Compound & Space group & Method & Spectral width of the indefinite-permittivity range [eV] & Mean imaginary dielectric constant ε₂ due to interband transitions at wavelengths of 800 to 2500 nm \\
\hline
Sr2MgIr4Sn3 & P-4m2 & r2SCAN & 0.00 & 33 \\
Ti4PdAl & P4/mmm & r2SCAN & 0.00 & 36 \\
CaPtAu2 & P4/mmm & r2SCAN & 0.00 & 43 \\
SrRh2SnAs & P4/nmm & r2SCAN & 0.00 & 32 \\
La3MgAg2 & P4/mmm & r2SCAN & 0.00 & 31 \\
Pd3AuB & Amm2 & r2SCAN & 0.00 & 23 \\
Yb2Tl & Pnma & r2SCAN & 0.00 & 31 \\
Rb2Na(O2)4 & C2/m & r2SCAN & 0.17 & 1.8 \\
Zr2B & Cmcm & r2SCAN & 0.00 & 42 \\
Ba2SrMg & P4/mmm & r2SCAN & 0.00 & 25 \\
Ca2Pt4AgSi3 & P-4m2 & r2SCAN & 0.00 & 33 \\
ScMgZn2 & P63/mmc & r2SCAN & 0.00 & 30 \\
CaIr2Zn4 & I4/mmm & r2SCAN & 0.00 & 40 \\
GdZn2 & Imma & r2SCAN & 0.00 & 38 \\
Ir2PdZn8 & Cmmm & r2SCAN & 0.00 & 43 \\
Y4Rh3Ge & Pmm2 & r2SCAN & 0.00 & 42 \\
AgAuZn6 & P-6m2 & r2SCAN & 0.00 & 15 \\
CaPd5Sn & P4/mmm & r2SCAN & 0.00 & 23 \\
Y3Pt7Ge2 & Cmmm & r2SCAN & 0.00 & 34 \\
CaMg14Al & Amm2 & r2SCAN & 0.00 & 77 \\
SrMgAl & Pnma & r2SCAN & 0.00 & 30 \\
Sc3Pd2Al & P4/mmm & r2SCAN & 0.00 & 29 \\
AgPtTe4 & C2/m & r2SCAN+rVV10 & 0.00 & 56 \\
NiRhSn & P4/nmm & r2SCAN & 0.00 & 29 \\
LaIrAuGa2 & P4/nmm & r2SCAN & 0.00 & 41 \\
BaPtAl9 & P63/mmc & r2SCAN & 0.00 & 55 \\
Hf3PdC & Cmcm & r2SCAN & 0.00 & 39 \\
Ca3Au3Al & C2/m & r2SCAN & 0.00 & 40 \\
La4BiAsSe2 & P2/m & r2SCAN+rVV10 & 0.00 & 3.9 \\
Zn2Al & P-3m1 & r2SCAN & 0.00 & 86 \\
LaCuAlSi2 & I-4m2 & r2SCAN & 0.00 & 31 \\
CaAu3Ga2 & P63/mmc & r2SCAN & 0.00 & 35 \\